Computed values

Q: What does r2SCAN+rVV10 give for one NH3 molecule in organosilicate glass (SiCOH) with one methyl group to three Si (modelled as Si30C10O55H30) (at one cell's lowest site, centred 2.22 Å from the nearest atom of the undisturbed glass, closest contact N to Si 2.01 Å, at rest) (remark: the glass is a bond-switching model)?
A: The ω<sub>harm</sub> of the guest (7th highest mode, fixed host) is 740 1/cm, the ω<sub>harm</sub> of the guest (8th highest mode, fixed host) is 730 1/cm, the ω<sub>harm</sub> of the guest (9th highest mode, fixed host) is 410 1/cm, the ω<sub>harm</sub> of the guest (10th highest mode, fixed host) is 250 1/cm, the ω<sub>harm</sub> of the guest (11th highest mode, fixed host) is 220 1/cm and the ω<sub>harm</sub> of the guest (12th highest mode, fixed host) is 200 1/cm.